Formula & Symmetry & Case & Functional & Result \\
\hline
K$_2$MgMnF$_6$ & No. 123 & - & r2SCAN & largest spin moment on one atom 4.590 μB \\
In$_2$NBr & No. 160 & at 4 GPa & HSE06@PBE & calculated band gap 1.04 eV \\